- germanium(II) selenide, freestanding sheet, uniaxial strain of +6% parallel to the shortest primitive vector: LDA total energy per atom referenced to zero strain 19.21 meV per atom, uniaxial stress (tension positive) 2.631 N/m
- Hg3SeTe2 (P3m1), -3.6% uniaxial strain along [0001]: PBEsol total energy per atom referenced to zero strain 7.390 meV per atom, σ (uniaxial, tension positive) -1.862 GPa
- orthorhombic MnFeNi<sub>2</sub> (#47), (010) in-plane biaxial strain of +0.75%: MEAM (force field) total energy per atom referenced to zero strain 0.825 meV per atom, half-trace of the in-plane stress tensor (compression negative) 1.511 GPa
- tetragonal Cu<sub>2</sub>InGaSe<sub>4</sub> (#82), (100) in-plane biaxial strain of +3%: PBEsol total energy per atom referenced to zero strain 8.536 meV per atom, half-trace of the in-plane stress tensor (compression negative) 2.006 GPa
- monoclinic In<sub>4</sub>GaAs<sub>3</sub>Sb<sub>2</sub> (#8), (010) in-plane biaxial strain of -0.8%: PET-OMAD-S+D3(BJ) (machine-learned potential) total energy per atom referenced to zero strain 1.090 meV per atom, half-trace of the in-plane stress tensor (compression negative) -0.777 GPa
- tetragonal CoNiCu<sub>2</sub> (#99), (001)-plane biaxial strain: -3.6%, cell clamped out of plane: PET-OMat-S (machine-learned potential) total energy per atom referenced to zero strain 37.53 meV per atom, half-trace of the in-plane stress tensor (compression negative) -16.34 GPa
- rhombohedral Ge<sub>3</sub>SiO<sub>8</sub> (#148), (10-10) in-plane biaxial strain of -1%: r2SCAN total energy per atom referenced to zero strain 3.586 meV per atom, half-trace of the in-plane stress tensor (compression negative) -6.470 GPa
- Zn2STe (P3m1), -1.5% uniaxial strain along [1-100]: Stillinger-Weber (force field) total energy per atom referenced to zero strain 2.117 meV per atom, σ (uniaxial, tension positive) -1.868 GPa